Simulation summary

r2SCAN on r2SCAN+rVV10 geometries predicts that a surface Pt atom (bonded to 9 Pt, and to O of the adsorbate; level with the adsorbate-free surface's top heavy atom; one of 2 alike) beside intact adsorbed OH on bare Pt(111) (coverage 0.94 per nm²) has a Pt Bader charge (ground state) of 0.15 e and a final-state partial charge on Pt from Bader analysis, including the charge of the core hole of 0.17 e.